compound; space group; case; theory; remark; result; measured
Zr6C5O; C2/m; -; DFT (r2SCAN); -; mean atomic volume 12.9 Å³ per atom; -
tetragonal rutile tin dioxide; -; -; DD-RSH-CAM; -; theoretical E_gap 4.11 eV; band gap = 3.7 eV (n-type)
Ta3Pd; Cmmm; (100) surface, 8.6 Å film; DFT (LDA); -; work function 4.29 eV; -
Tl4Br3At; Cmmm; Hg substituting for Tl (Hg_Tl) (next to 2 At and 4 Br), on 1 of 16 sublattice sites; DFT (r2SCAN); -; "cell parameter a 9.524 Å; b lattice parameter 13.64 Å; unit-cell parameter c 4.811 Å; average distance from the impurity site to the 6 nearest atoms 3.332 Å; volume change per atom -1.142 %"; -
Sr2IrN2; I4/mmm; (001) slab, 6.2 Å thick; DFT (r2SCAN); -; surface energy σ 0.79 J/m^2; -
ZrSn2Se6; -; neutral Se-on-Sn antisite in a sheet, 36-atom cell, from the pure elements; TM; doubtful: it includes the strain energy of another functional's geometry; defect formation enthalpy ΔH_f 1.69 eV; -
Rb3Na6SbAs2O12; I222; -; DFT (r2SCAN); -; mixing energy relative to RbNa2SbO4 and RbNa2AsO4 in the I-42m structure 3.386 meV per atom; -
GaAl2As3; Pmn21; (100) surface, 12.1 Å film; DFT (PBEsol); -; surface energy σ 0.77 J/m^2; -
RbSnCl2I; P-1; (110) slab, 4.6 Å thick; DFT (r2SCAN); -; surface energy σ 0.08 J/m^2; -
AlB2-type titanium diboride; P6/mmm; (10-11) slab, 10.1 Å thick; HSE12s; doubtful: it includes the strain energy of another functional's geometry; surface energy σ 3.46 J/m^2; -
AgAuAl2O4; P-6m2; neutral Au monovacancy (V_Au), 32-atom cell, chemical potentials of the pure elements; optB88-vdW; doubtful: it includes the strain energy of another functional's geometry; defect formation enthalpy ΔH_f 0.35 eV; -
CdPSe2S; C2/m; -; HSE06+D3; doubtful; m_h* (harmonic average over directions) 0.707 m₀; -
AgBi2S3Cl; P2_1/m; (010) slab, 4.0 Å thick; PET-OMat-S (machine-learned potential); -; surface energy σ 0.16 J/m^2; -
PdAuSn; I4mm; (110) slab, 15.0 Å thick; DFT (PBEsol); -; electronic density of states near the Fermi level (within about 0.2 eV) 0.334 states/eV per atom; -
Ga5AlP4As2; Cm; (010) surface, 11.7 Å film; DFT (r2SCAN); -; E_vac − E_VBM 5.50 eV; -
TaW3Se8; Pmm2; neutral Ta on the W site (Ta_W) (site 3 of 3), supercell size: 24 atoms; DFT (LDA); -; electronic density of states near the Fermi level (within about 0.4 eV) 0.443 states/eV per atom; -
orthorhombic silver gallium selenide; -; -; rev-vdW-DF2; doubtful: it includes the strain energy of another functional's geometry; formation energy -0.40 eV atom⁻¹; AgGaSe2 (I-42d): formation enthalpy = -239.4 kJ/mol (298 K, EMF)
Hf2PdSi2; Immm; (100) surface, 5.7 Å film; DFT (PBEsol); -; work function 4.15 eV; -
Sn3PtS8; R-3m; -; DFT (LDA); -; m_e* 0.47 m₀; -
CaFeC; -; (100) film, about 12 Å thick (on the ordered crystal's own axes), with Sr for the outermost Ca; v2-sregTM; -; electronic density of states near the Fermi level (within about 0.2 eV) 0.550 states/eV per atom; -
ScAu4Zn3; P4/mmm; neutral Sc on the Au site (Sc_Au), supercell size: 32 atoms; DFT (r2SCAN); -; electronic density of states near the Fermi level (within about 0.4 eV) 0.367 states/eV per atom; -
CaTaPd6; P4/mmm; -; MACE-MPA-0 (machine-learned potential); -; mean atomic volume 16.6 Å³ per atom; -
CsCl-type TiCo; -; -; DFT (PBEsol); -; mean atomic volume 12.7 Å³ per atom; -
Mg2Cd2S3Te; R3m; -; DFT (PBEsol); -; "C13 35.49 GPa; C33 85.05 GPa; C44 12.01 GPa; ν_VRH 0.363; longitudinal wave speed c_L in a polycrystal 4.282 km/s; polycrystalline transverse sound velocity 1.985 km/s"; -
InAl6P4As3; R3m; S substituting for P (S_P) (site 3 of 4), on 1 of 12 sublattice sites; PBEsol+D3; doubtful: it includes the strain energy of another functional's geometry; substitution energy 0.00 eV; -
MgBrAt; C2/m; -; rVV10; -; m_e* 0.19 m₀; -
HgAsP; -; (11-20) film, about 9 Å thick (on the ordered crystal's own axes), with Bi for the outermost P; SG4; -; work function 3.95 eV; -
Sc6InN7; I4/mmm; C substituting for N (C_N) (site 3 of 4), doped with 14.3% carbon; hybrid DFT (HSE06); doubtful: the moment doesn't fit the electron count, so bands are partly filled on this k-mesh; "theoretical HOMO-LUMO gap 0.000 eV; total spin magnetic moment of the cell 0.750 μ_B; maximum local spin moment 0.394 μ_B"; -
TiVO4; -; (110) film, about 14 Å thick ({112} on the underlying tetragonal axes), with Se for the outermost O; DFT (PBEsol); -; work function 5.07 eV; -
Sr2Pd3; Cmce; (110) slab, 9.7 Å thick; r²SCAN+D3(BJ)-ATM; -; theoretical E_gap 0.00 eV; -
HfZr2MoC4; R3m; neutral Zr-on-Hf antisite, 32-atom cell, from the pure elements; PET-MAD-S 1.6 (machine-learned potential); doubtful: the cells may differ in a second way, such as a distortion that only some of them made, so their differences needn't come from the stated change; defect formation enthalpy ΔH_f 0.05 eV; -
LiCu4Zn4; I4/mmm; -; DFT (PBEsol); -; formation energy -0.10 eV atom⁻¹; -